Simulation summary

ordered Hf$_{0.5}$Zr$_{0.5}$O$_{2}$ (No. 4), erbium substitutional on zirconium, alloy with ordered site occupancies; DD-RSH-CAM; distance from the Er atom to its nearest neighbour, O (charge +1) 2.20 Å; displacement of the Er atom from the lattice site (charge +1) 0.07 Å; distance from the Er atom to its nearest neighbour, O (charge -1) 2.16 Å; displacement of the Er atom from the lattice site (charge -1) 0.04 Å